Simulation summary

* Na$_4$KI$_5$ (space group R$\bar{3}$m), in the Na$_4$AgI$_5$ lattice: DFT-HSE06 average nearest-neighbour interatomic distance 3.186 Å, mean distance between the potassium site and the 6 closest atoms 3.399 Å
* high-temperature hexagonal barium aluminum oxide, (0001) biaxial strain, ε = -2.4%: DFT-PBEsol CBM effective mass 0.43 m₀
* K₂BaPtO₄ (space group #119): BEEF-vdW volume per atom 18.4 Å³/atom
* Ti$_2$SnPtS$_8$ (space group P2/m), (001) biaxial strain, ε = +0.5%: rev-vdW-DF2 volume per atom 20.0 Å³/atom
* Ti5Zn3 (space group Cmmm), on the lattice of Ti5Al3: DFT-r2SCAN average nearest-neighbour interatomic distance 2.800 Å, mean distance between the zinc site and the 12 closest atoms 2.853 Å
* K$_2$ZnH$_4$ (potassium tetrahydridozincate) (space group I4/mmm): SevenNet-0 (machine-learned potential) incompressibility 26 GPa
* Mg$_4$WTe$_3$O$_{16}$ (space group C2), (001) biaxial strain, ε = -3%: DFT-r2SCAN volume per atom 10.5 Å³/atom
* C$_{10}$H$_8$N$_2$ (space group P2$_1$/c), +1% [001] uniaxial strain: non-SCC DFTB+LJ (tight binding) computed energy band gap 3.97 eV
* Sn$_9$Si$_2$C (space group P3m1), -1.6% [1$\bar{1}$00] uniaxial strain: MS-B86bl electronic density of states near the Fermi level (within about 0.4 eV) 0.203 states/eV per atom
* velikite (Cu$_2$HgSnS$_4$), (001) biaxial strain, ε = -1%: DFT-PBEsol volume per atom 20.7 Å³/atom
* C2H2N4O12 (space group P21/c), +2.4% biaxial strain in the (010) plane: DD-RSH-CAM computed energy band gap 9.56 eV
* Nb$_4$W$_3$Mo$_2$ (space group P$\bar{3}$m1): DFT-HSE06 heat of formation -0.10 eV per atom
* CBr$_4$N$_2$S$_3$ (space group Pna2$_1$): HSE06+D3(BJ) computed energy band gap 2.26 eV
* Zn$_3$CuO$_4$ (space group P$\bar{4}$3m): mBEEF computed energy band gap 0.00 eV
* La$_6$Sn$_3$Se$_2$ (space group I4/mmm): DFT-PBEsol volume per atom 34.8 Å³/atom
* Mg$_5$Zr$_3$ (space group I4/mmm), (001) biaxial strain, ε = -4.5%: DFT-r2SCAN computed energy band gap 0.00 eV